WS2, 2D form, bilayer, one layer rotated by 180°, S directly above W
functional: DFT-LDA
theoretical band gap: 1.29 eV

α-Ti [P63/mmc]
functional: DFT (r2SCAN)
theoretical band gap: 0.00 eV
experimental value: band gap 0 eV (a metal, no gap)

MoTe2, 2D form, parallel-stacked bilayer, Te on top of Te
functional: DFT-LDA
theoretical band gap: 1.05 eV

ordered In0.5Ga0.5S0.5Te0.5, 2D form, 2L, θ = 180°, S-over-hollow registry
functional: hybrid DFT (HSE06)
theoretical band gap: 1.68 eV

orthorhombic ScVAlAs [Pmn2_1, No. 31]
functional: DFT-LDA
theoretical band gap: 0.00 eV

ordered In0.5Ga0.5Se0.5Te0.5, 2D form
functional: HSE06@PBE
theoretical band gap: 2.39 eV

SnSiCS, 2D form, bilayer, parallel stacking, Sn over S
functional: DFT (PBEsol)
remark: doubtful: the gap is so narrow that the bands may be crossed or inverted
theoretical band gap: 0.10 eV

VSSe, sheet, two layers, turned 180°, Se over V
functional: rSCAN
theoretical band gap: 0.00 eV

orthorhombic ordered Hf0.5Zr0.5Ge0.5Si0.5S [Pmm2, No. 25], SL with (m, n) = (1, 1)
functional: hybrid DFT (HSE06)
theoretical band gap: 0.00 eV

Sn2Pb2SSe3 [Pm], 2 + 2 superlattice
functional: hybrid DFT (HSE06)
theoretical band gap: 0.81 eV

HfSe2, 2D form, bilayer, 0° twist, Se over deeper-lying Se
functional: DFT-LDA
theoretical band gap: 0.36 eV

InTe, 2D form, bilayer, one layer rotated by 180°, Te directly above In
functional: hybrid DFT (HSE06)
theoretical band gap: 1.57 eV